Calculated properties

At the r2SCAN meta-GGA level, monoclinic Nb8CN7 in C2/m, no. 12 (+1% [100] uniaxial strain, lateral dimensions fixed) shows a mean distance to the closest neighbouring atom of 2.210 Å, a shortest bond length from Nb to its first coordination sphere of 2.205 Å and a distance from Nb to its farthest first-shell neighbor of 2.232 Å.